Al$_2$In$_3$BP$_6$ in P3m1, no. 156 by MACE-MPA-0 (machine-learned potential) => formation energy per atom -0.2 eV per atom
Li2BaGeS3Se in Cm by PET-OMat-S (machine-learned potential) => shear modulus (VRH average) 20.29 GPa, Young's modulus (Voigt–Reuss–Hill average) 51.46 GPa, Poisson's ratio (Hill) 0.268, polycrystalline longitudinal sound velocity 4.299 km s⁻¹, transverse sound velocity v$_t$ of the polycrystalline aggregate 2.420 km s⁻¹, elastic Debye temperature θ$_D$ 278.2 K